| compound | case | functional | remark | energy to remove a neutral SiCl fragment to infinity without any relaxation [eV] |
|---|---|---|---|---|
| Cl-Si(100)(2×1) with one Si-Cl bond on each dimer atom | recoil ejection of SiCl from the surface, whole SiCl group kicked along the outward surface normal, 3 Si–Si bonds to the surface, group's Si atom 1.94 Å below the topmost atom, 1.18 nm² cell, 0 K | r2SCAN meta-GGA | this method missed its lab check on differences between elements' cohesive energies | 6.23 |